* Ag2HgGeO4 [Aem2, #39]: GGA-PBEsol formation energy -0.67 eV/atom
* MgPb3Sn2Se6 [P3m1, #156]: vdW-DF2 formation energy -0.67 eV/atom
* Cs2KRhF6 [Fm-3m, #225]: MS2 formation energy -2.39 eV/atom
* C54H58Ge2 [P-1]: r²SCAN+D3(BJ) (remark: doubtful: it includes the strain energy of another functional's geometry) formation energy -0.07 eV/atom
* LaCsSe2 [R-3m, #166]: r²SCAN formation energy -2.10 eV/atom
* Ti2VIr2CoAl2 [I222]: r²SCAN formation energy -0.86 eV/atom
* TiPtO4 [Immm]: r²SCAN (remark: doubtful: it includes the strain energy of another functional's geometry) formation energy -1.98 eV/atom
* ordered Cd0.25Mg0.5Zn0.25S [P3m1, #156], 10% unlike-species pairs, P3m1 ordering: r²SCAN formation energy -1.25 eV/atom